Computed values

crystal & system & functional & remark & shortest adsorbate–surface O–Hf distance [Å] & largest Co-C bond length change, adsorbed minus free molecule [Å] & largest C-C bond length change, adsorbed minus free molecule [Å] & largest C-O bond length change, adsorbed minus free molecule [Å] \\
\hline
CoCp(CO)2 adsorbed on fluorinated monoclinic HfO2(001), with 7.6 bridging F per nm² & coverage 0.95 per nm², intact & r2SCAN+rVV10 & one of several forms of this termination; the surface is metastable, as it has a lower form & 2.45 & -0.043 & -0.032 & 0.011 \\